Calculated properties

CH$_{3}$N(CH)CH* dissociation into CH$_{3}$NCH* and CH* on Mo(110) by RPBE//rev-vdW-DF2 => transition-state energy relative to the adsorbed reactant 0.74 eV
clean TiN(100) surface, reaction Hacac → C5H7O2* + H* (by C-H scission, with the H going to the surface's N; Hacac = acetylacetone (enol)), 1.16 nm² supercell by rev-vdW-DF2//r2SCAN+rVV10 (remark: r2SCAN+rVV10 missed its lab check on barriers) => activation barrier from the adsorbed state 1.31 eV, apparent activation energy relative to the separated reactants -0.40 eV
silver cadmium antimonide (AgCdSb) (F$\bar{4}$3m, #216) by PBEsol + Boltzmann transport with electron-phonon scattering (remark: the same calculation in r2SCAN missed its lab check; without dispersion, so weakly bound layers or chains may lie too far apart) => intrinsic (phonon-limited) resistivity ρ at 295 K 25.0 micro-ohm cm, electron mean free path λ at 295 K, from the ρλ product and the phonon-limited resistivity 6.36 nm
EtSH adsorbed on 4H-SiC(0001), with one H on each top Si atom, molecular adsorbate, areal density 1.02 nm⁻² by HSE06-D3//r2SCAN+rVV10 (remark: not checked against measurements) => adsorption energy, defined as E(adsorbate/surface) − E(surface) − E(free adsorbate) -0.35 eV
short-circuited TaN(111)/wz-Ga$_{0.67}$Sc$_{0.33}$N(0001)/TaN(111) heterostructure with each electrode terminated by its Ta plane, 8 cation planes thick, ordered alloy with zigzag chains of the rarer cation, rock-salt TaN strained to fit the film, single domain, planes counted from the interface that the polarization points away from by r2SCAN+rVV10 (remark: not checked against measurements; the electrode is strained by up to 6.5%; an interface reacted) => out-of-plane polar cation–anion displacement in cation layer 7 0.57 angstrom, out-of-plane polar cation–anion displacement in cation layer 8 -1.67 angstrom
anatase (titanium dioxide), titanium-site copper (Cu$_\text{Ti}$), charge -2, spin 1/2, about C2v symmetry, nucleus: O with 2 Ti at 1.86 to 1.93 Å and 1 Cu at 1.96 Å, 1.96 Å from the atom with the most spin, mean of 2 alike by hybrid DFT (HSE06) => isotropic ¹⁷O hyperfine constant A$_{iso}$ -44.6 MHz, ¹⁷O axial hyperfine parameter b with A∥ = a + 2b -7.76 MHz, ¹⁷O quadrupole coupling constant -1.97 MHz, η 0.33, spin-up minus spin-down electron count in the atom's Voronoi cell 0.044 electrons, spin-up minus spin-down s occupation in the atom's PAW sphere 0.005 electrons
OH/H-terminated Si(100)-(2×1) (one of each per dimer, all OH on the same side of the dimer row), F atom (in F4S, which has no bond to the surface; bonded to S; one of 2 alike) of reacted SF6 (split into F4S (with no bond to the surface) and 2 × F (on Si)), adsorbate coverage of 0.85 per nm² by r2SCAN ΔSCF on r2SCAN+rVV10 geometries (remark: not checked against measurements; other products may be lower) => F 1s initial-state shift vs. S-bound F in SF$_{6}$(g) -0.07 eV
InN (P63mc), Y on In's site at the inversion domain boundary of the type IDB* on (10-10), charge 0 by PBEsol on r2SCAN geometries (remark: not checked against measurements) => segregation energy at the site closest to the fault plane (negative = bound) -0.043 eV
Mo_n cluster (n = 4) on silylated α-cristobalite SiO$_{2}$(101) (OSiMe3 coverage 2.4 nm⁻², OH coverage 2.4 nm⁻²), no reaction with the surface by DFT (PBEsol) (remark: the same calculation in r2SCAN+rVV10 missed its lab check; may include a change of the surface itself; an atom lies within the surface; rests on an intact structure that is metastable against reacting with the surface; the flat form may be barely stable, or a saddle; the flat form isn't level) => energy of the heaped or upright form less the flat-lying form -0.12 eV
bare W(110) surface, reaction HfCl4 → HfCl3* + Cl* at a full inhibitor layer of benzaldehyde (bound by benzaldehyde → C7H5O* + ½ H2; 2.0 per nm²), less one molecule per cell,, 10 Pa gas pressure, 1.48 nm² cell by transition-state theory on rev-vdW-DF2//r2SCAN+rVV10 (remark: not checked against measurements; with estimated vibrations) => log10 of the forward rate constant from the adsorbed state (s⁻¹) at 250 °C 11.8
otherwise clean Si$_{0.75}$Ge$_{0.25}$(001)(2×1) of an unrelaxed epilayer lattice-locked to silicon, −1.0% biaxial strain, reaction H* + H* → H2(g) (recombinative desorption) at the two atoms of one dimer (Si-H and Ge-H), 2.36 nm² surface cell by transition-state theory on HSE06-D3(BJ)//r2SCAN+rVV10 (remark: r2SCAN+rVV10 missed its lab check on barriers; a higher saddle may lie on the way; one random arrangement of the alloy; other bonds change too; the surface rearranged as it relaxed) => decadic logarithm of the kinetic constant for passing over the barrier, k in s⁻¹, at 400 °C -1.0, decadic logarithm of the kinetic constant for passing over the barrier, k in s⁻¹, at 600 °C 2.3, decadic logarithm of the kinetic constant for passing over the barrier, k in s⁻¹, at 800 °C 4.5, decadic logarithm of the kinetic constant for passing over the barrier, k in s⁻¹, at 1000 °C 5.9
(110) face of silicon capped with chlorine atoms, neutral In atom on Si's site, 1.25 nm² surface cell by r2SCAN+rVV10 (remark: this method missed its lab check; includes the strain of a crowded layer) => segregation energy from the sixth atomic layer to the top atomic layer, negative if favourable -0.24 eV, E$_{seg}$ (layer 6 → layer 2), negative if favorable -0.06 eV, E$_{seg}$(6→3), negative = favourable -0.09 eV, segregation energy from the sixth to the fourth atomic layer, negative if favourable -0.06 eV, segregation energy from the sixth atomic layer to the top atomic layer, with that site's Cl gone to the gas as ½ Cl2 (negative if favourable) 0.98 eV
bare β-Ga2O3(010), reaction Ga* + ZrCl4(g) → [1 Zr in Ga's place, with 1 Cl adsorbed]* + GaCl3(g) at a top Ga atom (originally bonded to 3 O), 1.37 nm² cell by rev-vdW-DF2//r2SCAN+rVV10 (remark: not checked against measurements; the surface is metastable, as it has a lower form) => conversion reaction energy -2.21 eV
amorphous Al$_{2}$O$_{3}$ surface with an OH density of 7.2 nm⁻², reaction HBpin → B(pin)* + H* (HBpin = pinacolborane), 1.11 nm² supercell by r2SCAN+rVV10 (remark: one patch of a glass that a learned potential made; the slab has a lower form) => d$_{TS}$(B–O) of the bond formed in the reaction 1.42 angstrom, d$_{TS}$(H–Al) of the bond formed in the reaction 1.61 angstrom, d$_{TS}$(B–H) of the bond cleaved in the reaction 2.03 angstrom, lower bound on ν$_{imag}$ of the transition state 106 cm^-1
Ti(OiPr)4 adsorbed on Ge(100)-(2×1), with one H on each dimer atom, coverage 0.39 per nm², intact by r2SCAN+rVV10 => shortest adsorbate-surface Ti(ads)···H(surf) contact (non-bonded) 2.69 angstrom, largest change in Ti–O bond distance upon adsorption 0.013 angstrom
Al substituting for Ga in free-standing monolayer GaS by r2SCAN+rVV10 (remark: the carrier is lower when delocalised; such values missed their lab check) => charge-state transition level (2+/+) referenced to the VBM -1.10 eV, charge-state transition level (2+/+) under the CBM 3.91 eV, ε(+2/+1) vs. vacuum -7.60 eV